Q: What does r²SCAN give for Fe2Pt3Au [P4/mmm]?
A: The plasma energy ħω_p is 6.67 eV, the r.m.s. Fermi speed is 6.20 ×10⁵ m/s, the bulk resistivity × electron mean free path is 8.16 ×10⁻¹⁶ Ω m², the smallest intraband plasma frequency is 5.78 eV, the ħω_p (max) is 7.07 eV and the ρ × λ (best axis) is 6.77 ×10⁻¹⁶ Ω m².

Task: estimate the r²SCAN result for V6MnGa [Pm-3].
Answer: formation energy per atom -0.17 eV/atom

Task: estimate the r²SCAN result for TiCoC [P-62m].
Answer: average Bader volume per Ti atom 8.2 Å³, average Bader volume per Co atom 10.1 Å³ and average Bader volume per C atom 10.4 Å³

Task: estimate the r²SCAN result for Hf3Mn2Co [Pmmm].
Answer: magnitude of the Hf spin magnetic moment with spin-orbit coupling 0.15 Bohr magnetons, magnitude of the Co spin magnetic moment with spin-orbit coupling 1.34 Bohr magnetons and spin contribution to the total magnetic moment with SOC 2.13 μB per formula unit

Q: What does r²SCAN give for YRh2Zn3 [Cmcm]?
A: The formation energy per atom is -0.55 eV/atom.

Q: What does r2SCAN+rVV10 give for C8H17N3O5 [P21]?
A: The formation energy per atom is -0.50 eV/atom.

Task: estimate the r2SCAN+rVV10 result for C3H8O6P2Zn [P21/c].
Answer: calculated bandgap 5.79 eV

Task: estimate the HSE result for Ba9Pb3N2 [P-3m1].
Answer: calculated bandgap 0.00 eV

Q: What does r²SCAN give for Ba2BiIrO6 [Fm-3m]?
A: The calculated bandgap is 0.00 eV.

Q: What does r²SCAN give for MnNiIr2 [P4/mmm]?
A: The Mn 3d partial density of states at the Fermi level per eV per Mn atom is 0.36, the Ni 3d partial density of states at the Fermi level per eV per Ni atom is 0.67 and the Ir 5d partial density of states at the Fermi level per eV per Ir atom is 0.85.

Q: What does r2SCAN+U give for LiMnFeO4 [Imma]?
A: The saturation magnetization is 0.33 T.

Task: estimate the r²SCAN result for CeCo12B6 [R-3m].
Answer: electronic density of states at the Fermi level N(EF) 0.47 per eV per atom